Calculated properties

AuCu3-type YSn3, J ⟂ [100] within the (001) surface plane, single crystal, Fuchs-Sondheimer-type diffuse surfaces with p = 0 by r2SCAN + a Boltzmann size-effect model (remark: not checked against measurements; its bulk resistivity comes from a calculation that missed its lab check; the phonons aren't converged) → 295 K resistivity of a square nanowire, 5 nm × 5 nm cross-section 47.7 μΩ-cm, 295 K resistivity of a square nanowire, 10 nm × 10 nm cross-section 37.4 μΩ-cm, 295 K resistivity of a square nanowire, 20 nm × 20 nm cross-section 32.5 μΩ-cm
HfO2, recoiling O atom, monoclinic baddeleyite structure, axes a < b < c, β = 99°, bonded to 3 Hf, 192-atom cell at 0 K, kicked about 3° off the line of one of its bonds, towards that neighbour, 3° from pointing at a bonded neighbour, 68° from the c axis, on a line that passes 0.1 Å from the Hf atom 2.0 Å ahead by r2SCAN molecular dynamics → maximum kinetic energy of any atom other than the PKA at a recoil energy of 11.9 eV 2.4 eV, maximum kinetic energy of any atom other than the PKA at a recoil energy of 20.6 eV 4.8 eV, maximum kinetic energy of any atom other than the PKA at a recoil energy of 29.7 eV 7.3 eV
a-InGaZnO4, Ga atom (with a share of the trapped electrons; neighbours O at 1.90, 1.91, 1.92 and 2.32 Å; nearest metal Ga at 2.71 Å; 1.67 Å from the defect) at an O vacancy (charge 0; the missing O was bonded to 1 In, 2 Ga and 1 Zn; nearest metals Ga at 1.5 Å, Ga at 1.7 Å, Zn at 2.2 Å, In at 2.4 Å and Ga at 3.5 Å) by LAK ΔSCF on r2SCAN geometries (remark: not checked against measurements; a learned potential made the glass) → gallium 2p core-level binding energy minus its mean value in the film without defects -0.06 eV
Ta(NMe2)5 adsorbed on bare bixbyite In2O3(111), adsorbed as the whole molecule, 0.56 per square nanometre by HSE06-D3//r2SCAN+rVV10 (remark: not checked against measurements; partly dissociated, with a bond stretched by over 18%) → E_ads (negative for stable adsorption) -2.24 eV